## FeCoO4, two-dimensional (2D) nanosheet, biaxial strain ε_∥ = +3%
PBEsol results
mean NN distance: 1.871 Å
vertical height h between the lowest and highest atoms: 1.817 Å
maximum first-shell bond length around oxygen: 1.886 Å

## ordered In0.75Ga0.25Te0.5Se0.5 (space group P3m1), +3% biaxial strain in (0001), no Poisson relaxation
PBE+D3(BJ) results
mean NN distance: 2.717 Å
minimum distance from Ga to its nearest neighbors: 2.639 Å
maximum first-shell bond length around gallium: 2.737 Å

## MnFe2O4 (space group F-43m), on the lattice of MnAl2O4
PBEsol results
mean NN distance: 1.942 Å
mean bond length between the Fe site and its 6 nearest neighbours: 1.939 Å

## InBNP (space group P-6m2), in the GaBNP lattice
rev-vdW-DF2 results
mean NN distance: 2.023 Å
mean bond length between the In site and its 3 nearest neighbours: 2.023 Å